Calculated properties

DFT-r2SCAN predicts that HfZrPt2Ga4 (space group Amm2) has a lowest Γ-point phonon frequency excluding acoustic modes (imaginary reported as negative) of 77.05 1/cm.

DFT-r2SCAN predicts that CsKH2 (space group R3m) has a static dielectric constant ε0 of 7.6.

r2SCAN+SOC gives BaGa4Si3 (space group P4/mmm) a formation energy per atom of -0.12 eV atom⁻¹.

r2SCAN+D3(BJ) predicts that Mg2WCu3 (space group P4/mmm) has a formation energy per atom of 0.14 eV atom⁻¹.

DFT-HSE06 gives bismuth oxysulfide (space group Pnnm) (+0.5% uniaxial strain along [001]) a longest S bond length in the first coordination shell of 3.909 Å.

DFT-HSE06 predicts that Mo3W3Pt2 (space group C2) has a compression modulus of 297 GPa.

DFT-PBEsol predicts that ZnCdTe2 (space group Pmc21) (remark: doubtful: the k-mesh, or the interpolation on it, may be too coarse) has a static dielectric constant ε0 of 11.9.

HLE17 predicts that Al2PSb (space group Pmc21) (-0.5% biaxial strain in the (001) plane) has a computed min. direct gap of 1.587 eV.